DFT results

trigonal Sr₆Pt₂Au [P-31m], (11-20) facet, slab thickness = 7.4 Å by r2SCAN+SOC (remark: doubtful: it includes the strain energy of another functional's geometry) -> surface energy 0.62 J/m^2